Simulation summary

SnGe₂O₆ (space group P3̄1m) was studied in r²SCAN, where its mean electron mass equals 0.22 electron masses.
Mg₂MnSe₃ (space group Imm2) was studied in BEEF-vdW, where its mean electron mass equals 1.75 electron masses.